Computed values

* VNb4 [#166]: DFT-r2SCAN density 8.194 g/cm³, average nearest-neighbor distance 2.796 angstrom, cell length a 4.584 angstrom, length of lattice vector c 14.12 angstrom, average Nb-site bond length (8 nearest neighbors) 2.817 angstrom
* Ca3InO [#221]: LAK DOS within ~0.2 eV of E_F 0.608 states/eV per atom
* ordered FrNaTe0.25Se0.75 [#107]: r2SCAN+D4 (remark: doubtful: it includes the strain energy of another functional's geometry) alloy formation enthalpy from the P4/nmm parent compounds FrNaTe and FrNaSe 8.830 meV/atom
* NaMgAuF6 [#149]: DFT-r2SCAN (remark: doubtful: two programs disagree under PBEsol) lowest q = 0 optical phonon frequency ν_opt (minus sign if imaginary) -272.2 cm-1
* RbKNaSb [F-43m]: DFT-PBEsol lowest q = 0 optical phonon frequency ν_opt (minus sign if imaginary) 64.70 cm-1, extraordinary minus ordinary refractive index 0.000
* MgYGaO4 [Imma]: DFT-PBEsol static dielectric constant 12.9
* MgAgNiAl [#216]: PET-OMat-S (machine-learned potential) volume 15.0 Å^3/atom
* LuInC3N6 [#161]: DFT-PBEsol static dielectric constant 9.3
* CsY2TlS4 [#187]: DFT-PBEsol reciprocal of the direction-averaged inverse hole effective mass 0.664 m₀, polycrystalline shear modulus in the Voigt-Reuss-Hill approximation 27.01 GPa, isotropic Young's modulus in the Voigt–Reuss–Hill (VRH) scheme 68.31 GPa, elastic constant C11 83.34 GPa, elastic constant C12 29.65 GPa
* Ba2SrNa [#35], in the Ba2SrCa lattice: optB88-vdW (remark: doubtful) mean Fermi speed 2.811 10⁵ m/s
* As4Se3 [Pnma]: HSE06+D3(BJ) theoretical bandgap 1.74 eV
* KInSTe [Cc], on the lattice of AgInSTe: DFT-HSE06 average nearest-neighbor distance 2.647 angstrom, average K-site bond length (4 nearest neighbors) 3.202 angstrom